DFT results

optB88-vdW gives Cs2ThBr2Cl3I (space group Fmm2) (remark: doubtful: it includes the strain energy of another functional's geometry) an enthalpy of formation of -2.25 eV/atom.
AM05 gives Sr₂ZnPAs (space group Cmc2₁) (remark: doubtful: it includes the strain energy of another functional's geometry) an enthalpy of formation of -0.92 eV/atom.